Calculated properties

CdGa₄Sb₄Se (R3m) / HSE / heat of formation: -0.35 eV/atom
Y6Pd2LiAg3 (I4mm) / HSE / heat of formation: -0.51 eV/atom
Cu₄SiGeS₆ (Cm) / GGA-PBEsol / heat of formation: -0.43 eV/atom
AgAlS₂ (P3m1) / GGA-PBEsol / heat of formation: -0.74 eV/atom